Computed values

Formula & Space group & Functional & Interband ε$_2$ at 3 eV & Interband ε$_2$ at 5 eV \\
\hline
Al$_2$NiTi & P4/mmm, no. 123 & DFT-r2SCAN & 15 & 10 \\
Zn$_3$Pt$_2$Ca$_2$ & C2/m, no. 12 & DFT-r2SCAN & 6.5 & 5.6 \\